Calculations on Li2Cu6ZrTiTe8 (F-43m) with HSE06 (remark: doubtful: it includes the strain energy of another functional's geometry) yield a LiCu3TiTe4–LiCu3ZrTe4 mixing energy (P-43m endmembers as reference) of 1.006 meV atom⁻¹.